First-principles data

Zr9V3ReSi in P63/mmc
functional: PBE
net magnetization: 0.00 Bohr magnetons per atom

EuCu6Al6 in C2/m
functional: PBE+U
net magnetization: 0.00 Bohr magnetons per atom

Tl2Co2O3 in P43212
functional: PBE+U
net magnetization: 0.00 Bohr magnetons per atom

MnCoNi2 in Pmmm, -0.5% uniaxial strain along [100]
functional: PBEsol
net magnetization: 0.00 Bohr magnetons per atom

MoMnCdAl9 in P-6m2
functional: r2SCAN
net magnetization: 0.21 Bohr magnetons per atom

V2S2SeTe in P3m1
functional: PBE+D3(BJ)
net magnetization: 0.28 Bohr magnetons per atom

La2Co3 in Cmce, uniaxially strained by +2.4% along [001]
functional: LDA
net magnetization: 0.40 Bohr magnetons per atom

TiIrO3 in R3
functional: PBE
net magnetization: 0.00 Bohr magnetons per atom

WCrSiN in Pmm2
functional: r²SCAN+rVV10
net magnetization: 0.35 Bohr magnetons per atom

Rb3AgMnO4 in C2/c
functional: r2SCAN
net magnetization: 0.00 Bohr magnetons per atom

MnFeNi2 in Imm2, biaxial ε_∥ = +0.5%, (100) plane
functional: PBEsol
net magnetization: 0.00 Bohr magnetons per atom

cobalt ferrite (CoFe2O4) in Fd-3m, P = 20 GPa
functional: PBE
net magnetization: 0.71 Bohr magnetons per atom
lab value: CoFe2O4 (spinel, Fd-3m) at ambient pressure: saturation moment per atom = 0.529 μB (0 K)

NiAs-type chromium antimonide
functional: PBEsol
net magnetization: 1.34 Bohr magnetons per atom

AgCrP2Se6, sheet, ε_yy = +3.6%, other strain components zero, y in-plane and ⊥ shortest lattice vector
functional: LDA
net magnetization: 0.30 Bohr magnetons per atom

CuWN2 in P63/mmc
functional: PBEsol
remark: doubtful
net magnetization: 0.15 Bohr magnetons per atom

Y2MnO4 in Cmce
functional: PBE+U
net magnetization: 0.00 Bohr magnetons per atom

MnPbCl6 in R3
functional: rev-vdW-DF2
net magnetization: 0.38 Bohr magnetons per atom

Mo2MnFe in P4/mmm
functional: LDA
net magnetization: 0.48 Bohr magnetons per atom

MnFePd3Ni3 in Pmm2
functional: PBEsol
net magnetization: 1.20 Bohr magnetons per atom

ZnMn4O8 in R-3m
functional: PBEsol
net magnetization: 0.79 Bohr magnetons per atom

CaMnF4 in I4/mcm, (001)-plane biaxial strain: +2.4%, cell clamped out of plane
functional: PBEsol+U
net magnetization: 0.83 Bohr magnetons per atom

Cr2VAs2I2 in C2/m, +1.6% uniaxial strain along [001]
functional: PBEsol
net magnetization: 1.27 Bohr magnetons per atom

CoAg2Cu5 in P3m1
functional: PBE
net magnetization: 0.20 Bohr magnetons per atom

FeCoPdCu in Pmmm, biaxial ε_∥ = +3%, (001) plane
functional: PBEsol
net magnetization: 1.25 Bohr magnetons per atom